formula, space group, case, measured, method, remark, result
Ga3Co4Mg, No. 166, "(11-20) face, 10.1 Å film", -, PET-OMat-S (machine-learned potential), -, E_surf 1.53 J/m²
LaPdAuGe2, -, "(100) film, about 9 Å thick (on the ordered crystal's own axes), with Cd for the outermost Au", -, BLYP, -, vacuum work function 3.51 eV
NbLi2O3, No. 12, "(010) face, 4.4 Å film", -, BEEF-vdW, -, ionization energy 5.18 eV
cubic ZrMgF6, -, "point defect Nb_Zr, 1 in 4", -, mBEEF, -, total spin moment ms of the cell 0.999 Bohr magnetons; largest atomic spin magnetic moment 0.848 Bohr magnetons
In6YLa, No. 187, "neutral point defect Y_In (site 2 of 2), 24-atom cell", -, r²SCAN, -, average outward displacement of the defect's nearest neighbors 0.017 Å; greatest distance moved by any host atom 0.284 Å
GaZn3YLa3, No. 160, -, -, LDA, doubtful: it includes the strain energy of another functional's geometry, formation energy from the elements -0.34 eV atom⁻¹
Ca2Pt2In3Sn, Cm, -, -, r2SCAN+SOC, -, density of states within about 0.4 eV of the Fermi energy 0.348 states/eV per atom
Zn4Se2STe, I-42m, -, -, GGA-PBEsol, -, bulk elastic modulus 65 GPa
Cu4Ca2GeAs3, No. 115, "neutral point defect As_Cu (site 1 of 3), 30-atom cell, from the pure elements", -, LDA, doubtful: it includes the strain energy of another functional's geometry, defect formation energy 1.63 eV
CuAu-ordered InCuS2, No. 115, "point defect Ag_In, 1 in 8", "undoped InCuS2 (phase not stated): band gap = 1.55 eV (single crystal, 4.2 K, free exciton A energy plus exciton binding energy, photoluminescence)", HSE, -, theoretical largest spacing between adjacent energy levels near the Fermi level 1.117 eV; theoretical energy separation between the highest filled and lowest empty states 0.000 eV
Nb2ZrMgO8, No. 3, -, -, HSE, -, cell length a 4.803 Å; cell parameter along the b axis 5.694 Å; lattice constant c 5.070 Å
NaMg2AlS4, I-42m, "Si substituting for Al, 1 in 8", -, DSH, -, theoretical largest spacing between adjacent energy levels near the Fermi level 3.875 eV; theoretical energy separation between the highest filled and lowest empty states 1.367 eV; total spin moment ms of the cell 1 Bohr magnetons; largest atomic spin magnetic moment 0.203 Bohr magnetons
ordered YGa1.5Al1.5, No. 47, "neutral point defect Al_Y, 32-atom cell", -, r²SCAN, -, density of states within about 0.4 eV of the Fermi energy 0.366 states/eV per atom
GaIn2TeSe2, No. 8, -, -, r2SCAN+D3(BJ), -, average volume per atom 29.9 Å³ per atom
IrBa, No. 166, "(11-20) face, 6.5 Å film", -, LDA, -, density of states within about 0.2 eV of the Fermi energy 1.001 states/eV per atom; largest atomic spin magnetic moment 0.000 Bohr magnetons
MgZn2-type Fe2Hf, -, "point defect Nb_Hf, 1 in 12", -, PET-OMat-S (machine-learned potential), -, substitution energy 0.55 eV